First-principles data

At the r²SCAN+rVV10 level, Pca2₁ Hf0.5Zr0.5O2 with Sc on 9.38% and V on 9.38% of the cation sites (fully relaxed Hf13Zr13Sc3V3O64 supercell, one special quasi-random structure) shows an effective coordination of V atoms of 4.4, a d_mean(V), bond length of 1.814 Å, an effective coordination of O atoms of 3.1 and a d_mean(O), bond length of 2.079 Å.